Calculated properties

SrTeH2F4 (space group P-1, triclinic)
functional: SevenNet-0 (machine-learned potential)
remark: doubtful
B0: 27 GPa

Zn7Al (space group C2/m, monoclinic), neutral vacancy on the Zn sublattice (next to 12 Zn), supercell of 32 atoms, under aluminum-rich conditions
functional: r2SCAN
remark: doubtful
formation energy: 0.30 eV